Simulation summary

According to MACE-MPA-0+D3(BJ) (machine-learned potential), Sr2HgO2Cl2 (C2/m) (remark: doubtful: it relaxed to a cell whose proportions differ from the given one's by over 8%) has a cell volume per atom of 22.7 A^3/atom. According to vdW-DF3-opt2, Ca<sub>4</sub>Au<sub>4</sub>AsP<sub>3</sub> (Imm2) has a cell volume per atom of 21.0 A^3/atom.